1. marcasite-type ruthenium diantimonide (Pnnm, No. 58), (100) surface, 15.0 Å film: PW91 (remark: doubtful: it includes the strain energy of another functional's geometry) surface energy γ 1.6 J m⁻²
2. AuInSn (R-3m, No. 166), (0001) surface, 15.3 Å film: r²SCAN surface energy γ 0.4 J m⁻²
3. FeTi2S4 (C2/m, No. 12), (001) surface, 5.0 Å film: r²SCAN (remark: doubtful: it includes the strain energy of another functional's geometry) surface energy γ 1.7 J m⁻²
4. Y3AlN4 (R-3m, No. 166), (11-20) surface, 8.3 Å film: PET-OMat-S+D3(BJ) (machine-learned potential) surface energy γ 2.3 J m⁻²
5. TiNb (Cmmm), (100) surface, 8.2 Å film: SevenNet-0 (machine-learned potential) surface energy γ 2.2 J m⁻²
6. Mo3Sn (P6_3/mmc, No. 194), (0001) surface, 9.3 Å film: PET-OMat-S (machine-learned potential) surface energy γ 1.5 J m⁻²
7. TiNbC2 (R-3m), (11-20) surface, 7.7 Å film: GGA-PBEsol surface energy γ 3.7 J m⁻²
8. CoNiSi4 (P4/mmm, No. 123), (101) surface, 6.2 Å film: GGA-PBEsol (remark: doubtful: it includes the strain energy of another functional's geometry) surface energy γ 1.5 J m⁻²
9. Cu2Al3 (R-3m, No. 166), (10-11) surface, 9.8 Å film: SevenNet-0 (machine-learned potential) surface energy γ 0.9 J m⁻²
10. cuprite (cuprous oxide), (111) surface, 7.4 Å film: vdW-DF2 surface energy γ 0.9 J m⁻²
11. LuCuNI (P3m1, No. 156), (11-20) surface, 5.6 Å film: GGA-PBEsol surface energy γ 0.8 J m⁻²
12. Ti2RuCu (P4/mmm), (110) surface, 4.3 Å film: MACE-MPA-0 (machine-learned potential) surface energy γ 1.8 J m⁻²
13. B1 yttrium bismuthide, (110) surface, 11.0 Å film: r²SCAN surface energy γ 1.0 J m⁻²
14. WGeSi (I4mm, No. 107), (110) surface, 6.9 Å film: rev-vdW-DF2 (remark: doubtful: it includes the strain energy of another functional's geometry) surface energy γ 2.1 J m⁻²
15. Hg2SeTe (Pmc21), (110) surface, 3.9 Å film: PET-MAD-S 1.6 (machine-learned potential) surface energy γ 0.1 J m⁻²
16. tistarite (titanium(III) oxide), (0001) surface, 4.6 Å film: r²SCAN surface energy γ 1.3 J m⁻²
17. MoRu (P-6m2), (11-20) surface, 12.3 Å film: revPBE (remark: doubtful: it includes the strain energy of another functional's geometry) surface energy γ 2.4 J m⁻²
18. lithium nitride (P6/mmm, No. 191), (10-10) surface, 15.6 Å film: GGA-PBE (remark: doubtful: it includes the strain energy of another functional's geometry) surface energy γ 0.5 J m⁻²
19. MgHg2Te3 (I-4m2, No. 119), (100) surface, 4.6 Å film: WC (remark: doubtful: it includes the strain energy of another functional's geometry) surface energy γ 0.2 J m⁻²
20. BaSi (Cmcm), (001) surface, 22.5 Å film: PET-OMat-S (machine-learned potential) surface energy γ 0.5 J m⁻²
21. rutile titanium dioxide (P4_2/mnm, No. 136), (100) surface, 6.9 Å film: GGA-PBE (remark: doubtful: it includes the strain energy of another functional's geometry) surface energy γ 0.8 J m⁻² [expt.: TiO2 (rutile, P42/mnm): mean surface energy 2.2 J/m² (calorimetry)]
22. Be3ZnO4 (Amm2, No. 38), (110) surface, 5.1 Å film: GGA-PBEsol surface energy γ 1.3 J m⁻²
23. PtS (P42/mmc), (101) surface, 9.0 Å film: GGA-PBEsol surface energy γ 1.0 J m⁻²
24. V2RuCoGe2 (Pmn2_1, No. 31), (100) surface, 5.7 Å film: r²SCAN surface energy γ 2.0 J m⁻²